Task: estimate the PET-MAD-S 1.6 (machine-learned potential) result for the (10-10) surface of wurtzite ZnO (P63mc) (8.5 Å film).
Answer: surface energy 1.09 J m⁻²

Task: estimate the PBE+D3(BJ) result for P at the Se position (next to 1 Bi and 2 Sb) in BiSbSe2I2 (Pmn21) (substitution level 1/8).
Answer: theoretical maximum gap around the Fermi energy 1.048 eV and theoretical occupied-unoccupied gap 0.000 eV